Simulation summary

gaseous InH(OtBu), name: (tert-butoxo)hydridoindium by G0W0@ωB97X-D3(BJ)//ωB97X-D3(BJ) (remark: not checked against measurements) -> binding energy of occupied level 7 (counted from the highest, with levels of like energy grouped) 12.3 eV, binding energy of occupied level 8 (counted from the highest, with levels of like energy grouped) 13.1 eV, binding energy of occupied level 9 (counted from the highest, with levels of like energy grouped) 13.5 eV, binding energy of occupied level 10 (counted from the highest, with levels of like energy grouped) 14.0 eV, binding energy of occupied level 11 (counted from the highest, with levels of like energy grouped) 15.3 eV, binding energy of occupied level 12 (counted from the highest, with levels of like energy grouped) 15.6 eV
gaseous AlCl(OEt), name: chloro(ethoxo)aluminium by G0W0@ωB97X-D3(BJ)//ωB97X-D3(BJ) (remark: not checked against measurements) -> binding energy of occupied level 7 (counted from the highest, with levels of like energy grouped) 14.8 eV, binding energy of occupied level 8 (counted from the highest, with levels of like energy grouped) 16.1 eV, binding energy of occupied level 9 (counted from the highest, with levels of like energy grouped) 16.7 eV, binding energy of occupied level 10 (counted from the highest, with levels of like energy grouped) 20.6 eV, binding energy of occupied level 11 (counted from the highest, with levels of like energy grouped) 24.2 eV, binding energy of occupied level 12 (counted from the highest, with levels of like energy grouped) 24.8 eV
gaseous LaCl3, name: lanthanum trichloride by G0W0@ωB97X-D3(BJ)//ωB97X-D3(BJ) (remark: not checked against measurements) -> binding energy of occupied level 7 (counted from the highest, with levels of like energy grouped) 27.7 eV
gaseous MnO3, name: manganese trioxide by G0W0@ωB97X-D3(BJ)//ωB97X-D3(BJ) (remark: not checked against measurements) -> binding energy of occupied level 7 (counted from the highest, with levels of like energy grouped) 15.1 eV, binding energy of occupied level 8 (counted from the highest, with levels of like energy grouped) 15.4 eV, binding energy of occupied level 9 (counted from the highest, with levels of like energy grouped) 15.8 eV, binding energy of occupied level 10 (counted from the highest, with levels of like energy grouped) 16.3 eV, binding energy of occupied level 11 (counted from the highest, with levels of like energy grouped) 16.6 eV, binding energy of occupied level 12 (counted from the highest, with levels of like energy grouped) 29.7 eV